CsBaF3 (space group R3c, #161) / DFT (r2SCAN) / unit-cell parameter a 7.092 angstrom / lattice parameter c 17.12 angstrom / volumetric mass density 4.371 g/cm3 / mean NN distance 2.651 angstrom
Y2Sc2InN5 (space group Immm, #71) / hybrid DFT (HSE06) / unit-cell parameter a 3.312 angstrom / length of lattice vector b 4.693 angstrom / lattice parameter c 16.57 angstrom / volumetric mass density 5.834 g/cm3 / mean NN distance 2.300 angstrom
TaO2F (space group Imma, #74) / hybrid DFT (HSE06) / unit-cell parameter a 5.613 angstrom / length of lattice vector b 7.647 angstrom / lattice parameter c 5.641 angstrom / volumetric mass density 6.362 g/cm3 / mean NN distance 1.945 angstrom
TiRu2RhAl2 (space group Cmmm) / DFT (r2SCAN) / unit-cell parameter a 4.272 angstrom / length of lattice vector b 12.60 angstrom / lattice parameter c 3.040 angstrom / volumetric mass density 8.255 g/cm3 / mean NN distance 2.589 angstrom
In4As2PSb (space group I-4, #82), +1% biaxial strain in the (001) plane / DFT (r2SCAN) / unit-cell parameter a 6.232 angstrom / lattice parameter c 12.19 angstrom / volumetric mass density 5.344 g/cm3 / mean NN distance 2.640 angstrom / d_min(In–first shell) 2.598 angstrom / maximum first-shell In–neighbour separation r_max 2.800 angstrom
Pd8Ga (space group I4/mmm, #139) / DFT (r2SCAN) / unit-cell parameter a 8.280 angstrom / lattice parameter c 3.875 angstrom / volumetric mass density 11.51 g/cm3 / mean NN distance 2.726 angstrom
In3Al2As2Sb3 (space group Imm2, #44) / DFT (r2SCAN) / unit-cell parameter a 4.388 angstrom / length of lattice vector b 4.406 angstrom / lattice parameter c 31.10 angstrom / volumetric mass density 5.046 g/cm3 / mean NN distance 2.655 angstrom
AgInSn (space group Ima2, #46) / DFT (r2SCAN) / unit-cell parameter a 5.730 angstrom / length of lattice vector b 6.909 angstrom / lattice parameter c 6.969 angstrom / volumetric mass density 8.219 g/cm3 / mean NN distance 2.943 angstrom